Q: What does r2SCAN give for Hf3Ni3As4 (I-43d) (at 300 K)?
A: The phonon thermal conductivity (κ_ph) is 3.0 W/mK, the k_L (no isotope scattering) is 3.1 W/mK, the lattice thermal conductivity of a polycrystal with 100 nm grains is 1.9 W/mK, the phononic thermal diffusivity is 1.2 mm²/s, the C_V per unit volume is 2.46 MJ/(m³ K) and the mode-heat-capacity-weighted average anharmonic linewidth as a percentage of frequency is 1.2.